First-principles data

TiN(111) with θ(O) = 1 at the next N sites and θ(H) = 1/3 on top of the O, reaction O-[C6H11]* + Hf(NMe2)4 → O-Hf(NMe2)3* + [C6H11]NMe2 (Hf(NMe2)4 = tetrakis(dimethylamido)hafnium) at a full inhibitor layer of 3-hexyne (bound by hexyne + H* → C6H11*; 3.1 per nm²), 10 Pa gas pressure, 1.62 nm² cell
functional: transition-state theory on r2SCAN+rVV10
remark: not checked against measurements; from a constrained structure, not a true saddle; other bonds change too; with estimated vibrations
log10 of the prefactor of the reaction from the adsorbed state in s⁻¹ at 250 °C: 9.9
log10 of the first-order rate constant for reaction of the adsorbed species, in s⁻¹, at 250 °C: -48.9

(101) surface of α-cristobalite SiO₂ with 4.9 single Si-OH groups per nm², reaction Ru(tmm)(CO)3 → Ru(tmm)(CO)2* + CO (Ru(tmm)(CO)3 = tricarbonyl(trimethylenemethane)ruthenium) at a full inhibitor layer of (dimethylamino)trimethylsilane (bound by SiMe3(NMe2) + H* → SiC3H9* + C2H7N; 2.5 per nm²), less one molecule per cell,, 10 Pa gas pressure, 1.63 nm² cell
functional: transition-state theory on HSE06-D3(BJ)//r2SCAN+rVV10
remark: not checked against measurements; with estimated vibrations
base-10 logarithm of the per-site net rate in s⁻¹ at 150 °C, assuming no competing reactions: -14.5
base-10 logarithm of the per-site net rate in s⁻¹ at 250 °C, assuming no competing reactions: -11.8
base-10 logarithm of the per-site net rate in s⁻¹ at 350 °C, assuming no competing reactions: -9.8

clean Mo(110) surface, reaction Hf(MeCp)2Me2 → Hf(MeCp)Me2* + MeCp* (Hf(MeCp)2Me2 = dimethylbis(methylcyclopentadienyl)hafnium), 1.12 nm² surface unit cell
functional: RPBE//r2SCAN+rVV10
remark: r2SCAN+rVV10 missed its lab check on barriers; a higher saddle may lie on the way; crowded by its periodic images; the adsorbed molecule has a nearly broken bond; the saddle covers only part of the step; the saddle may be that of another motion
activation energy from the adsorbed state: 0.29 eV

bare Co(0001), reaction Hf(NEtMe)4 → Hf(NEtMe)3* + NEtMe* (Hf(NEtMe)4 = tetrakis(ethylmethylamido)hafnium), 1.47 nm² cell, gas at 10 Pa
functional: transition-state theory on r2SCAN+rVV10
remark: this method missed its lab check on sticking probabilities; from a constrained structure, not a true saddle; with estimated vibrations
log10 of the prefactor of the reaction from the adsorbed state in s⁻¹ at 250 °C: 14.9
log10 of the first-order rate constant for reaction of the adsorbed species, in s⁻¹, at 250 °C: 12.1

fluorine-functionalized amorphous HfO₂ at a coverage of 6.7 F/nm², reaction Hf(MeCp)2Me(OMe) → Hf(MeCp)2(OMe)* + Me* (Hf(MeCp)2Me(OMe) = methoxo(methyl)bis(methylcyclopentadienyl)hafnium), 10 Pa gas pressure, 1.19 nm² cell
functional: transition-state theory on HSE06-D3(BJ)//r2SCAN+rVV10
remark: r2SCAN+rVV10 missed its lab check on sticking probabilities; a lower path may exist; crowded by its periodic images; one patch of a glass that a learned potential made; the slab has a lower form
log10 of the first-order rate constant for reaction of the adsorbed species, in s⁻¹, at 250 °C: 5.0

amorphous TiO2 with 4.1 OH per nm², TiCl4 adsorbed on a full inhibitor layer of acetylacetone (enol) (bound by Hacac + OH* → C5H7O2* + H2O; 2.0 per nm²), 1.46 nm² cell
functional: transition-state theory on ωB97M-V//r2SCAN+rVV10
remark: not checked against measurements; one patch of a glass that a learned potential made; with estimated vibrations
Arrhenius Ea for molecular desorption at 250 °C: 1.25 eV
log10 of the rate coefficient for molecular desorption in s⁻¹ at 150 °C: 2.7
log10 of the rate coefficient for molecular desorption in s⁻¹ at 250 °C: 5.5
log10 of the rate coefficient for molecular desorption in s⁻¹ at 350 °C: 7.5

a-MoO₃ surface (4.1 OH nm⁻²) representing the native oxide of molybdenum, reaction C2H3O2* + H2O → AcOH + OH* at a full inhibitor layer of acetic acid (bound by AcOH + OH* → C2H3O2* + H2O; 4.1 per nm²), 1.46 nm² surface unit cell
functional: optB88-vdW//r2SCAN+rVV10
remark: r2SCAN+rVV10 missed its lab check on layers' densities and losses; one patch of a glass that a learned potential made
reaction energy between isolated reactants and isolated products: -0.26 eV

bare Cu(111), reaction C8H20NSi* → CH2* + C7H18NSi* at a full inhibitor layer of butyl(dimethylamino)dimethylsilane (bound by SiMe2(nBu)(NMe2) → SiC8H20N* + ½ H2; 1.3 per nm²), 1.48 nm² cell
functional: transition-state theory on r2SCAN+rVV10
remark: this method missed its lab check on layers' densities and losses; an unconfirmed saddle; other bonds change too; the products may lie far above their lowest places; the saddle may be that of another motion; with estimated vibrations
log10(k_rev/s⁻¹) at 250 °C: 8.3